First-principles data

1. the reaction cyclo[CCCH2CH2CH(O)CCHCH2]* → CCHCH2CCCH2CH2CHO* on Ir(211): rev-vdW-DF2 (remark: this method missed its lab check) transition-state energy relative to the adsorbed reactant 0.87 eV
2. dissociation of adsorbed Ni(CH2CHCH) into adsorbed Ni and adsorbed CH2CHCH on the mixed Al/Ni-terminated NiAl(110) surface: RPBE//rev-vdW-DF2 transition-state energy relative to the adsorbed reactant 0.87 eV
3. reaction Ru(dmbd)(CO)* → Ru(dmbd)* + CO* on Ru(10-11), dmbd: 2,3-dimethylbutadiene: optB88-vdW//rev-vdW-DF2 (remark: the same calculation in rev-vdW-DF2 missed its lab check) transition-state energy relative to the adsorbed reactant 0.17 eV
4. CH3OH_ads → CH3O_ads + H_ads on silicon-terminated NbSi2(10-12): RPBE//rev-vdW-DF2 transition-state energy relative to the adsorbed reactant 0.62 eV, saddle-point energy with respect to the gaseous reactant 0.55 eV
5. hydrogen transfer from adsorbed SiH2Cl2 to the Si-terminated TiSi(210) surface (b < c < a setting) to form adsorbed SiHCl2: RPBE//rev-vdW-DF2 (remark: it probably has a faster way to split) transition-state energy relative to the adsorbed reactant 0.02 eV, saddle-point energy with respect to the gaseous reactant -0.35 eV
6. H-transfer step from adsorbed CH3CH2OH to the Co(0001) surface, CH3CH2OH* → CH3CH2O* + H*: optB88-vdW//rev-vdW-DF2 (remark: the same calculation in rev-vdW-DF2 missed its lab check) transition-state energy relative to the adsorbed reactant 0.79 eV, saddle-point energy with respect to the gaseous reactant 0.08 eV
7. reaction SiOCH(CH2N(CH3)2)(CH3)* → dmap* + Si* on Cu(111), dmap: 1-dimethylamino-2-propoxide: rev-vdW-DF2 (remark: this method missed its lab check) transition-state energy relative to the adsorbed reactant 1.15 eV
8. SiCl2* dissociation into SiCl* and Cl* on the Si-terminated C49-TiSi2(021) surface (a < c < b): rev-vdW-DF2 (remark: this method missed its lab check) transition-state energy relative to the adsorbed reactant 0.40 eV, saddle-point energy with respect to the gaseous reactant -1.73 eV
9. bond scission in Mo(NH2)(HI)* to give Mo(NH2)* and HI* on a β-Mo2N(001) slab terminated by Mo and N atoms: RPBE//rev-vdW-DF2 transition-state energy relative to the adsorbed reactant 0.47 eV
10. the reaction PF3* → PF2* + F* on Si-terminated PtSi(011) (axes b < a < c): r2SCAN+rVV10//rev-vdW-DF2 (remark: the same calculation in rev-vdW-DF2 missed its lab check) transition-state energy relative to the adsorbed reactant 0.92 eV, saddle-point energy with respect to the gaseous reactant 0.21 eV
11. Ir(C2H4)(a) → Ir(a) + C2H4(a) on the Si-terminated IrSi(011) slab (bulk axes b < a < c): RPBE//rev-vdW-DF2 transition-state energy relative to the adsorbed reactant 1.33 eV
12. dissociation step *CCCCC → *CCC + *C2 on the (111) facet of Rh: r2SCAN+rVV10//rev-vdW-DF2 (remark: the same calculation in rev-vdW-DF2 missed its lab check; the slab's lower magnetic state isn't used) transition-state energy relative to the adsorbed reactant 1.53 eV
13. reaction Ir(acac)(CO)* → Ir(CO)* + acac* on Al/Ir-terminated IrAl(110), acac: acetylacetonate: r2SCAN+rVV10//rev-vdW-DF2 (remark: the same calculation in rev-vdW-DF2 missed its lab check; the barrier may be far too high, as the path may not begin at the reactant's lowest pose) transition-state energy relative to the adsorbed reactant 1.08 eV
14. reaction Ti(N(CH3)2)2(NH2)(Cp)* → Ti(N(CH3)2)2Cp(NH)* + H* on N/Ti-terminated TiN(100): optB88-vdW//rev-vdW-DF2 (remark: the same calculation in rev-vdW-DF2 missed its lab check) transition-state energy relative to the adsorbed reactant 1.20 eV
15. the reaction Cu(CF3C(O)CC(CF3)O)(hfac)* → Cu(hfac)* + CF3C(O)CC(CF3)O* on Al-terminated θ-CuAl2(001), hfac: hexafluoroacetylacetonate: r2SCAN+rVV10//rev-vdW-DF2 (remark: the same calculation in rev-vdW-DF2 missed its lab check; the saddle has no imaginary mode on a rigid slab; the surface itself rearranges; further bonds break past the saddle) transition-state energy relative to the adsorbed reactant 0.79 eV
16. acetylacetonate release SiCl2OC(CH3)(CHC(CH3)(O))* → acac* + SiCl2* on mixed Co/Si-terminated CoSi(100), acac: acetylacetonate: RPBE//rev-vdW-DF2 transition-state energy relative to the adsorbed reactant 0.74 eV